Ba2EuSbO6 (Fm-3m) was studied in r2SCAN, where its density equals 6.93 g/cm³, its energy above competing phases equals -96 meV/atom and its cohesive energy equals 5.33 eV/atom. As measured, it has a density of 6.996 g/cm³.

trigonal Cr$_{2}$Si$_{2}$O$_{7}$ (P$\bar{3}$1m, No. 162) was studied in r2SCAN+U, where its volume equals 11.9 Å³ per atom.

Within r2SCAN, KCd2ScTe4 (P-3m1) is found to have a magnetic moment of 0.00 μB per atom.

Within r2SCAN+U, Co2VO5 (C2/c) is found to have a formation energy of -1.68 eV per atom.